Simulation summary

In2Te2S (space group C2/m, #12) | r²SCAN+SOC | undoped conductivity over relaxation time (600 K): 6.8e-06 ×10¹⁸ per Ω m s
TaO2 (space group I41/a) | HSE06+SOC | undoped conductivity over relaxation time (a, 600 K): 3e-05 ×10¹⁸ per Ω m s | undoped conductivity over relaxation time (c, 600 K): 3.6e-05 ×10¹⁸ per Ω m s